| Crystal | Functional | Remark | Hopping diffusion barrier in the easiest direction [eV] | Barrier for exchange with a surface atom [eV] |
|---|---|---|---|---|
| single W adatom on the Cu(111) surface whose outermost layer is one-quarter Co | RPBE | not checked against measurements; the adatom is metastable, as it's lower once it enters or rearranges the surface; the added element's arrangement is assumed | 1.075 | 0.784 |